Computed values

formula; space group; method; free-carrier plasma frequency [eV]; root mean square (RMS) electron velocity on the Fermi surface [×10⁵ m/s]; electrical resistivity times electron MFP [×10⁻¹⁶ Ω m²]; min. plasma freq. [eV]; maximum plasma frequency [eV]; electrical resistivity times electron mean free path (ρ·λ) for transport along the best axis [×10⁻¹⁶ Ω m²]
Pd3RhV2; Pmm2, No. 25; r²SCAN; 2.85; 2.45; 17.9; 2.45; 3.50; 13.8
TaCe8S17; C2/m, No. 12; r²SCAN; 0.25; 0.24; 216; 0.15; 0.36; 121